* Co substituting for Al at the Σ3 (112)[1-10] symmetric tilt grain boundary in CsCl-type RuAl, one solute atom per 0.87 nm²: DFT (r2SCAN) (remark: not checked against measurements; the host has moments that may be an artifact) lowest segregation energy, referenced to a substitutional site in bulk RuAl (negative values favour segregation) -0.18 eV